DFT results

Compound & Method & Remark & Work of separation [J/m²] \\
\hline
P6422 TaSi2(10-10) on F-43m GaP(110) & r2SCAN+rVV10 & this method failed a lab check: work of separation & 1.95 \\